Q: What does r²SCAN shifted to the HSE06 gap give for orthorhombic AgNO3?
A: The refractive index along the a axis at 589 nm is 1.84, the n (E ∥ b, λ = 589 nm) is 1.79 and the refractive index nc at 589 nm is 1.94.
Measurements on it find a refractive index of 1.744 (293 K).